DFT results

crystal & system & theory & remark & etch product desorption energy [eV] \\
\hline
fluorine-terminated m-HfO$_2$($\bar{1}$11) with a F surface density of 18.3 nm⁻² & reaction Hf* + 4 F* → Hf vacancy + HfF4(g) at a top Hf atom (originally bonded to 6 F; already out on the surface, 6.3 Å from its lattice site), in a rebuilt form of the surface, 1.31 nm² cell & r²SCAN+rVV10 & not checked against measurements; the surface has many rebuilt forms, and lower ones may exist; the surface is metastable, as it has a lower form & 2.60 \\
amorphous ZrF4 & reaction Zr(acac)3* + F* → Zr vacancy + ZrF(acac)3(g) at a top Zr atom (originally bonded to 6 F), 1.39 nm² cell & ωB97M-V//r²SCAN+rVV10 & not checked against measurements; a state may be metastable; crowded by its periodic images; one site of one small amorphous model & 3.40 \\